Computed values

1. tetragonal ordered Hf<sub>0.5</sub>Zr<sub>0.5</sub>Si<sub>0.5</sub>Ge<sub>0.5</sub>O<sub>4</sub> in I-4, No. 82: r²SCAN conduction-band effective mass 1.79 m0
2. Al4Sb3As in P-43m: WC conduction-band effective mass 0.17 m0
3. rhombohedral CaCdC<sub>2</sub>O<sub>6</sub> in R-3, No. 148: PBEsol conduction-band effective mass 0.85 m0
4. rhombohedral ordered Al<sub>0.25</sub>Ga<sub>0.75</sub>Sb<sub>0.25</sub>As<sub>0.75</sub> in R3m, No. 160: r²SCAN conduction-band effective mass 0.06 m0